Simulation summary

a mean-field microkinetic model on RPBE//rev-vdW-DF2 (worse than guessing on published processes) gives thermal atomic layer deposition of Ir on Ir(111) using IrCl3, O2 and NH3, pulsed in that order (doses: 10 Pa for 2 s then 100 Pa for 10 s then 100 Pa for 10 s, with 5 s purges) (remark: this model missed its lab check; etching; that may be false, as this functional puts deposition too far uphill; etching may be this functional's error) a net per-cycle Ir growth at 200 °C of -31 atoms/nm², a net per-cycle Ir growth at 300 °C of -12000 atoms/nm² and a net per-cycle Ir growth at 400 °C of -48000 atoms/nm².